Computed values

When Ir on the As site in Cu3AsS4 (space group P-43m) (1 out of 4) is calculated with SCAN+rVV10, the density of states within about 0.4 eV of the Fermi energy is 0.364 states/eV per atom.

We ran HSE06 on Pt on the Ge site in β-MoGe2 (1 out of 18) and found that its density of states within about 0.4 eV of the Fermi energy is 0.287 states/eV per atom.

We ran r2SCAN+D3(BJ)-ATM on Al substituting for Sn in Ag2CuSnS4 (space group I-4) (1 in 4) and found that its density of states within about 0.4 eV of the Fermi energy is 0.579 states/eV per atom.

We ran TM on Zr3GeN (space group Cmcm) and found that its density of states within about 0.4 eV of the Fermi energy is 0.466 states/eV per atom.

We ran HSE12 on Mg14CuBi (space group P-6m2) and found that its density of states within about 0.4 eV of the Fermi energy is 0.344 states/eV per atom.

When Ti6In2N (space group P-3m1) is calculated with r2SCAN, the density of states within about 0.4 eV of the Fermi energy is 1.031 states/eV per atom.

When HfTi2Si2 (space group P4/mbm) is calculated with r2SCAN, the density of states within about 0.4 eV of the Fermi energy is 0.665 states/eV per atom.

We ran PBEsol on a neutral Co antisite on the Pt site in CoPtNi2Al4 (space group I4/mmm) (32-atom host supercell) and found that its density of states within about 0.4 eV of the Fermi energy is 0.521 states/eV per atom, its spin polarization near the Fermi level is -8.20 %, its total magnetic moment per cell is 3.389 Bohr magnetons and its highest spin magnetic moment among all atomic sites is 0.664 Bohr magnetons.

We ran PBEsol on In substituting for Au in Au4Ag (space group C2/m) (1 in 24) and found that its density of states within about 0.4 eV of the Fermi energy is 0.279 states/eV per atom.

We ran PBEsol on Cd substituting for Al (next to 6 Al, 2 Pt and 6 Rh) in Rh5PtAl6 (space group C2/m) (1 in 18) and found that its density of states within about 0.4 eV of the Fermi energy is 0.325 states/eV per atom.

We ran r2SCAN on a neutral vacancy on the Mg sublattice (site 1 of 2) in Mg2Cu (space group Fddd) (36-atom host supercell) and found that its density of states within about 0.4 eV of the Fermi energy is 0.307 states/eV per atom.

We ran HSEsol on Cl on the Se site (next to 4 Ca and 2 Y) in Ca4YSe5 (space group I4/m) (1 out of 15) and found that its density of states within about 0.4 eV of the Fermi energy is 0.236 states/eV per atom.